Computed values

HSE06-D3(BJ)//r²SCAN+rVV10 predicts that the reaction Ru(cymene)(chd·H)* + H2 → RuH(cymene)* + chd·H2 on methylated amorphous SiO2 (a model of SiOCH), with 2.8 Si-CH3 and 1.4 OH per nm², carrying the product of O-H* + Ru(cymene)(chd) → O-Ru(cymene)(chd·H)* (A = 1.45 nm² per cell) (remark: not checked against measurements; one patch of a glass that a learned potential made; the slab may have a lower form) has a reaction energy (from the separated reactants to the adsorbed products) of -0.18 eV, a reaction energy (from the separated reactants to the separated products) of 0.29 eV and a desorption energy of the gaseous product of 0.47 eV.

optB88-vdW//rev-vdW-DF2 gives the reaction N2* → 2 N* on Si-terminated tetragonal MoSi2(112) (remark: not checked against measurements; the surface itself rearranges) a reaction energy (each species adsorbed separately) of -1.82 eV.